Calculated properties

| Compound | Space group | Case | lab value | Theory | Compression modulus [GPa] |
|---|---|---|---|---|---|
| Sc2AgCu | Cmcm | - | - | MACE-MPA-0 (machine-learned potential) | 74 |
| NiPtO4 | P-3m1 | 1 + 1 superlattice | - | rVV10 | 79 |
| hexagonal HfB2 | - | - | bulk modulus 210 GPa (298 K, derived from measured Young's and shear moduli; common value for TiB2, ZrB2 and HfB2) | GGA-PBEsol | 262 |
| RuInSn | P4/nbm | 2 + 2 superlattice | - | MACE-MPA-0 (machine-learned potential) | 97 |
| Zn2In2As2SeS | Pm | 1 + 1 superlattice | - | SevenNet-0 (machine-learned potential) | 45 |
| Sr4Pt2AuZn | P-6m2 | - | - | PET-OMat-S (machine-learned potential) | 26 |
| CaCdSi2O6 | P4/mmm | 1 + 1 superlattice | - | MACE-MPA-0 (machine-learned potential) | 225 |
| TiWRu6Al4 | Pmma | 2 + 2 superlattice | - | PET-MAD-S 1.6 (machine-learned potential) | 204 |